DFT results

Crystal, Symmetry, Method, Volume per atom [Å3/atom]
Sc3GeTe, "P4/nmm, no. 129", r²SCAN, 22.5